First-principles data

Formula & Case & Functional & Remark & Result \\
\hline
chlorine–vanadium neutral-atom pair in isolation & lowest electronic state found, classical scattering, repulsive part of the potential, V projectile on a stationary Cl target, lab-frame energy & scalar-relativistic r²SCAN & not checked against measurements & nuclear stopping cross-section S$_{n}$(E) at E = 244 eV 377 eV Å²; nuclear stopping cross-section S$_{n}$(E) at E = 731 eV 669 eV Å²; nuclear stopping cross-section S$_{n}$(E) at E = 2437 eV 1080 eV Å²; nuclear stopping cross-section S$_{n}$(E) at E = 7311 eV 1460 eV Å² \\
chlorine–gallium neutral-atom pair in isolation & lowest electronic state found, classical scattering, repulsive part of the potential, Cl projectile on a stationary Ga target, lab-frame energy & scalar-relativistic r²SCAN & not checked against measurements & nuclear stopping cross-section S$_{n}$(E) at E = 151 eV 225 eV Å²; nuclear stopping cross-section S$_{n}$(E) at E = 453 eV 393 eV Å²; nuclear stopping cross-section S$_{n}$(E) at E = 1508 eV 679 eV Å²; nuclear stopping cross-section S$_{n}$(E) at E = 4525 eV 975 eV Å² \\
rubidium–hafnium neutral-atom pair in isolation & lowest electronic state found, classical scattering, repulsive part of the potential, Hf projectile on a stationary Rb target, lab-frame energy & scalar-relativistic r²SCAN & not checked against measurements & nuclear stopping cross-section S$_{n}$(E) at E = 309 eV 697 eV Å²; nuclear stopping cross-section S$_{n}$(E) at E = 927 eV 1310 eV Å²; nuclear stopping cross-section S$_{n}$(E) at E = 3088 eV 2420 eV Å²; nuclear stopping cross-section S$_{n}$(E) at E = 9265 eV 4040 eV Å² \\
calcium–rubidium neutral-atom pair in isolation & lowest electronic state found, classical scattering, repulsive part of the potential, Ca projectile on a stationary Rb target, lab-frame energy & scalar-relativistic r²SCAN & not checked against measurements & nuclear stopping cross-section S$_{n}$(E) at E = 147 eV 287 eV Å²; nuclear stopping cross-section S$_{n}$(E) at E = 441 eV 492 eV Å²; nuclear stopping cross-section S$_{n}$(E) at E = 1469 eV 791 eV Å²; nuclear stopping cross-section S$_{n}$(E) at E = 4407 eV 1140 eV Å² \\
an isolated pair of neutral Na and Ir atoms & lowest electronic state found, classical scattering by the repulsive part of the potential, Ir striking Na at rest, by laboratory energy & scalar-relativistic r²SCAN & not checked against measurements & nuclear stopping cross-section S$_{n}$(E) at E = 936 eV 642 eV Å²; nuclear stopping cross-section S$_{n}$(E) at E = 2808 eV 1180 eV Å²; nuclear stopping cross-section S$_{n}$(E) at E = 9361 eV 2020 eV Å²; nuclear stopping cross-section S$_{n}$(E) at E = 28083 eV 3040 eV Å² \\
iodine–tungsten neutral-atom pair in isolation & lowest electronic state found, classical scattering, repulsive part of the potential, I projectile on a stationary W target, lab-frame energy & scalar-relativistic r²SCAN & not checked against measurements & nuclear stopping cross-section S$_{n}$(E) at E = 169 eV 480 eV Å²; nuclear stopping cross-section S$_{n}$(E) at E = 507 eV 923 eV Å²; nuclear stopping cross-section S$_{n}$(E) at E = 1690 eV 1750 eV Å²; nuclear stopping cross-section S$_{n}$(E) at E = 5071 eV 2940 eV Å² \\
selenium–platinum neutral-atom pair in isolation & lowest electronic state found, classical scattering, repulsive part of the potential, Pt projectile on a stationary Se target, lab-frame energy & scalar-relativistic r²SCAN & not checked against measurements & nuclear stopping cross-section S$_{n}$(E) at E = 347 eV 675 eV Å²; nuclear stopping cross-section S$_{n}$(E) at E = 1041 eV 1350 eV Å²; nuclear stopping cross-section S$_{n}$(E) at E = 3470 eV 2570 eV Å²; nuclear stopping cross-section S$_{n}$(E) at E = 10411 eV 4270 eV Å² \\
sulfur–indium neutral-atom pair in isolation & lowest electronic state found, classical scattering, repulsive part of the potential, S projectile on a stationary In target, lab-frame energy & scalar-relativistic r²SCAN & not checked against measurements; the basis may hold a barely bound electron too tightly & nuclear stopping cross-section S$_{n}$(E) at E = 3838 eV 815 eV Å² \\
calcium–indium neutral-atom pair in isolation & lowest electronic state found, classical scattering, repulsive part of the potential, Ca projectile on a stationary In target, lab-frame energy & scalar-relativistic r²SCAN & not checked against measurements & nuclear stopping cross-section S$_{n}$(E) at E = 135 eV 236 eV Å²; nuclear stopping cross-section S$_{n}$(E) at E = 405 eV 414 eV Å²; nuclear stopping cross-section S$_{n}$(E) at E = 1349 eV 724 eV Å²; nuclear stopping cross-section S$_{n}$(E) at E = 4047 eV 1090 eV Å² \\
nitrogen–silicon neutral-atom pair in isolation & lowest electronic state found, classical scattering, repulsive part of the potential, Si projectile on a stationary N target, lab-frame energy & scalar-relativistic r²SCAN & not checked against measurements & nuclear stopping cross-section S$_{n}$(E) at E = 301 eV 261 eV Å²; nuclear stopping cross-section S$_{n}$(E) at E = 902 eV 392 eV Å²; nuclear stopping cross-section S$_{n}$(E) at E = 3005 eV 547 eV Å² \\
an isolated pair of neutral Ar and K atoms & lowest electronic state found, classical scattering by the repulsive part of the potential, Ar striking K at rest, by laboratory energy & scalar-relativistic r²SCAN & not checked against measurements & nuclear stopping cross-section S$_{n}$(E) at E = 202 eV 383 eV Å²; nuclear stopping cross-section S$_{n}$(E) at E = 607 eV 628 eV Å²; nuclear stopping cross-section S$_{n}$(E) at E = 2022 eV 927 eV Å²; nuclear stopping cross-section S$_{n}$(E) at E = 6065 eV 1200 eV Å² \\
isolated Ar⁰–Ar⁰ atom pair & lowest electronic state found, classical scattering by the repulsive part of the potential, Ar striking Ar at rest, by laboratory energy & scalar-relativistic r²SCAN & this method missed its lab check on noble gases' repulsion below 80 eV & nuclear stopping cross-section S$_{n}$(E) at E = 200 eV 373 eV Å²; nuclear stopping cross-section S$_{n}$(E) at E = 600 eV 617 eV Å²; nuclear stopping cross-section S$_{n}$(E) at E = 2000 eV 894 eV Å²; nuclear stopping cross-section S$_{n}$(E) at E = 6000 eV 1150 eV Å² \\
an isolated pair of neutral Cr and W atoms & lowest electronic state found, classical scattering by the repulsive part of the potential, Cr striking W at rest, by laboratory energy & scalar-relativistic r²SCAN & not checked against measurements & nuclear stopping cross-section S$_{n}$(E) at E = 128 eV 168 eV Å²; nuclear stopping cross-section S$_{n}$(E) at E = 385 eV 338 eV Å²; nuclear stopping cross-section S$_{n}$(E) at E = 1283 eV 664 eV Å²; nuclear stopping cross-section S$_{n}$(E) at E = 3849 eV 1090 eV Å² \\
phosphorus–lutetium neutral-atom pair in isolation & lowest electronic state found, classical scattering, repulsive part of the potential, Lu projectile on a stationary P target, lab-frame energy & scalar-relativistic r²SCAN & not checked against measurements & nuclear stopping cross-section S$_{n}$(E) at E = 665 eV 669 eV Å²; nuclear stopping cross-section S$_{n}$(E) at E = 1995 eV 1240 eV Å²; nuclear stopping cross-section S$_{n}$(E) at E = 6649 eV 2140 eV Å²; nuclear stopping cross-section S$_{n}$(E) at E = 19947 eV 3290 eV Å² \\
an isolated pair of neutral Ne and Ta atoms & lowest electronic state found, classical scattering by the repulsive part of the potential, Ta striking Ne at rest, by laboratory energy & scalar-relativistic r²SCAN & not checked against measurements & nuclear stopping cross-section S$_{n}$(E) at E = 997 eV 588 eV Å²; nuclear stopping cross-section S$_{n}$(E) at E = 2990 eV 1050 eV Å²; nuclear stopping cross-section S$_{n}$(E) at E = 9967 eV 1840 eV Å²; nuclear stopping cross-section S$_{n}$(E) at E = 29900 eV 2750 eV Å² \\
an isolated pair of neutral Cu and Pt atoms & lowest electronic state found, classical scattering by the repulsive part of the potential, Pt striking Cu at rest, by laboratory energy & scalar-relativistic r²SCAN & not checked against measurements & nuclear stopping cross-section S$_{n}$(E) at E = 407 eV 657 eV Å²; nuclear stopping cross-section S$_{n}$(E) at E = 1221 eV 1280 eV Å²; nuclear stopping cross-section S$_{n}$(E) at E = 4070 eV 2460 eV Å²; nuclear stopping cross-section S$_{n}$(E) at E = 12210 eV 4180 eV Å² \\
sulfur–chromium neutral-atom pair in isolation & lowest electronic state found, classical scattering, repulsive part of the potential, S projectile on a stationary Cr target, lab-frame energy & scalar-relativistic r²SCAN & not checked against measurements & nuclear stopping cross-section S$_{n}$(E) at E = 162 eV 234 eV Å²; nuclear stopping cross-section S$_{n}$(E) at E = 485 eV 422 eV Å²; nuclear stopping cross-section S$_{n}$(E) at E = 1617 eV 683 eV Å²; nuclear stopping cross-section S$_{n}$(E) at E = 4850 eV 927 eV Å² \\
sulfur–silver neutral-atom pair in isolation & lowest electronic state found, classical scattering, repulsive part of the potential, Ag projectile on a stationary S target, lab-frame energy & scalar-relativistic r²SCAN & not checked against measurements & nuclear stopping cross-section S$_{n}$(E) at E = 436 eV 577 eV Å²; nuclear stopping cross-section S$_{n}$(E) at E = 1309 eV 1090 eV Å²; nuclear stopping cross-section S$_{n}$(E) at E = 4365 eV 1930 eV Å²; nuclear stopping cross-section S$_{n}$(E) at E = 13094 eV 2800 eV Å² \\
silicon–niobium neutral-atom pair in isolation & lowest electronic state found, classical scattering, repulsive part of the potential, Nb projectile on a stationary Si target, lab-frame energy & scalar-relativistic r²SCAN & not checked against measurements & nuclear stopping cross-section S$_{n}$(E) at E = 431 eV 582 eV Å²; nuclear stopping cross-section S$_{n}$(E) at E = 1292 eV 1040 eV Å²; nuclear stopping cross-section S$_{n}$(E) at E = 4308 eV 1670 eV Å²; nuclear stopping cross-section S$_{n}$(E) at E = 12924 eV 2390 eV Å² \\
helium–copper neutral-atom pair in isolation & lowest electronic state found, classical scattering, repulsive part of the potential, Cu projectile on a stationary He target, lab-frame energy & scalar-relativistic r²SCAN & not checked against measurements & nuclear stopping cross-section S$_{n}$(E) at E = 1688 eV 217 eV Å²; nuclear stopping cross-section S$_{n}$(E) at E = 5063 eV 315 eV Å²; nuclear stopping cross-section S$_{n}$(E) at E = 16876 eV 423 eV Å²; nuclear stopping cross-section S$_{n}$(E) at E = 50629 eV 458 eV Å² \\
calcium–cesium neutral-atom pair in isolation & lowest electronic state found, classical scattering, repulsive part of the potential, Ca projectile on a stationary Cs target, lab-frame energy & scalar-relativistic r²SCAN & not checked against measurements & nuclear stopping cross-section S$_{n}$(E) at E = 130 eV 243 eV Å²; nuclear stopping cross-section S$_{n}$(E) at E = 390 eV 421 eV Å²; nuclear stopping cross-section S$_{n}$(E) at E = 1302 eV 688 eV Å²; nuclear stopping cross-section S$_{n}$(E) at E = 3905 eV 1030 eV Å² \\
an isolated pair of neutral K atoms & lowest electronic state found, classical scattering by the repulsive part of the potential, K striking K at rest, by laboratory energy & scalar-relativistic r²SCAN & not checked against measurements & nuclear stopping cross-section S$_{n}$(E) at E = 200 eV 383 eV Å²; nuclear stopping cross-section S$_{n}$(E) at E = 600 eV 622 eV Å²; nuclear stopping cross-section S$_{n}$(E) at E = 2000 eV 938 eV Å²; nuclear stopping cross-section S$_{n}$(E) at E = 6000 eV 1220 eV Å² \\
an isolated pair of neutral Fe and Br atoms & lowest electronic state found, classical scattering by the repulsive part of the potential, Fe striking Br at rest, by laboratory energy & scalar-relativistic r²SCAN & not checked against measurements & nuclear stopping cross-section S$_{n}$(E) at E = 170 eV 308 eV Å²; nuclear stopping cross-section S$_{n}$(E) at E = 510 eV 581 eV Å²; nuclear stopping cross-section S$_{n}$(E) at E = 1699 eV 1040 eV Å²; nuclear stopping cross-section S$_{n}$(E) at E = 5097 eV 1570 eV Å² \\
isolated Na⁰–Na⁰ atom pair & lowest electronic state found, classical scattering by the repulsive part of the potential, Na striking Na at rest, by laboratory energy & scalar-relativistic r²SCAN & not checked against measurements & nuclear stopping cross-section S$_{n}$(E) at E = 200 eV 230 eV Å²; nuclear stopping cross-section S$_{n}$(E) at E = 600 eV 350 eV Å²; nuclear stopping cross-section S$_{n}$(E) at E = 2000 eV 467 eV Å²; nuclear stopping cross-section S$_{n}$(E) at E = 6000 eV 558 eV Å² \\
sulfur–chlorine neutral-atom pair in isolation & lowest electronic state found, classical scattering, repulsive part of the potential, Cl projectile on a stationary S target, lab-frame energy & scalar-relativistic r²SCAN & not checked against measurements & nuclear stopping cross-section S$_{n}$(E) at E = 211 eV 342 eV Å²; nuclear stopping cross-section S$_{n}$(E) at E = 632 eV 581 eV Å²; nuclear stopping cross-section S$_{n}$(E) at E = 2106 eV 840 eV Å²; nuclear stopping cross-section S$_{n}$(E) at E = 6317 eV 1080 eV Å² \\
nitrogen–tantalum neutral-atom pair in isolation & lowest electronic state found, classical scattering, repulsive part of the potential, Ta projectile on a stationary N target, lab-frame energy & scalar-relativistic r²SCAN & not checked against measurements & nuclear stopping cross-section S$_{n}$(E) at E = 1392 eV 487 eV Å²; nuclear stopping cross-section S$_{n}$(E) at E = 4176 eV 916 eV Å²; nuclear stopping cross-section S$_{n}$(E) at E = 13918 eV 1570 eV Å²; nuclear stopping cross-section S$_{n}$(E) at E = 41755 eV 2260 eV Å² \\
an isolated pair of neutral Ar and Cd atoms & lowest electronic state found, classical scattering by the repulsive part of the potential, Cd striking Ar at rest, by laboratory energy & scalar-relativistic r²SCAN & not checked against measurements & nuclear stopping cross-section S$_{n}$(E) at E = 381 eV 626 eV Å²; nuclear stopping cross-section S$_{n}$(E) at E = 1144 eV 1110 eV Å²; nuclear stopping cross-section S$_{n}$(E) at E = 3814 eV 1980 eV Å² \\
nitrogen–argon neutral-atom pair in isolation & lowest electronic state found, classical scattering, repulsive part of the potential, Ar projectile on a stationary N target, lab-frame energy & scalar-relativistic r²SCAN & not checked against measurements & nuclear stopping cross-section S$_{n}$(E) at E = 385 eV 304 eV Å²; nuclear stopping cross-section S$_{n}$(E) at E = 1156 eV 522 eV Å²; nuclear stopping cross-section S$_{n}$(E) at E = 3852 eV 716 eV Å²; nuclear stopping cross-section S$_{n}$(E) at E = 11556 eV 840 eV Å² \\
titanium–rhenium neutral-atom pair in isolation & lowest electronic state found, classical scattering, repulsive part of the potential, Ti projectile on a stationary Re target, lab-frame energy & scalar-relativistic r²SCAN & not checked against measurements & nuclear stopping cross-section S$_{n}$(E) at E = 126 eV 159 eV Å²; nuclear stopping cross-section S$_{n}$(E) at E = 377 eV 317 eV Å²; nuclear stopping cross-section S$_{n}$(E) at E = 1257 eV 612 eV Å²; nuclear stopping cross-section S$_{n}$(E) at E = 3771 eV 988 eV Å² \\
chlorine–germanium neutral-atom pair in isolation & lowest electronic state found, classical scattering, repulsive part of the potential, Cl projectile on a stationary Ge target, lab-frame energy & scalar-relativistic r²SCAN & not checked against measurements & nuclear stopping cross-section S$_{n}$(E) at E = 149 eV 231 eV Å²; nuclear stopping cross-section S$_{n}$(E) at E = 446 eV 399 eV Å²; nuclear stopping cross-section S$_{n}$(E) at E = 1488 eV 676 eV Å²; nuclear stopping cross-section S$_{n}$(E) at E = 4464 eV 973 eV Å² \\
helium–tellurium neutral-atom pair in isolation & lowest electronic state found, classical scattering, repulsive part of the potential, Te projectile on a stationary He target, lab-frame energy & scalar-relativistic r²SCAN & not checked against measurements & nuclear stopping cross-section S$_{n}$(E) at E = 3288 eV 353 eV Å²; nuclear stopping cross-section S$_{n}$(E) at E = 9864 eV 534 eV Å²; nuclear stopping cross-section S$_{n}$(E) at E = 32879 eV 715 eV Å²; nuclear stopping cross-section S$_{n}$(E) at E = 98638 eV 800 eV Å² \\
an isolated pair of neutral S and Sn atoms & lowest electronic state found, classical scattering by the repulsive part of the potential, Sn striking S at rest, by laboratory energy & scalar-relativistic r²SCAN & not checked against measurements & nuclear stopping cross-section S$_{n}$(E) at E = 470 eV 651 eV Å²; nuclear stopping cross-section S$_{n}$(E) at E = 1411 eV 1170 eV Å²; nuclear stopping cross-section S$_{n}$(E) at E = 4703 eV 2060 eV Å²; nuclear stopping cross-section S$_{n}$(E) at E = 14108 eV 2980 eV Å² \\